First-principles data

[r2SCAN] RbNi2S3 (R-3m): volume = 21.3 Å³ per atom
[r2SCAN linear response, Monte Carlo] K₂NiBr₂Cl₂ (I4/mmm): Néel temperature by linear response = 219 K
[r2SCAN+rVV10] Na₂(OH)₂·3H₂O (Cm): volume = 8.3 Å³ per atom
[r2SCAN linear response, mean field] BaFe4O7 (P312): mean-field Néel temperature by linear response = 1362 K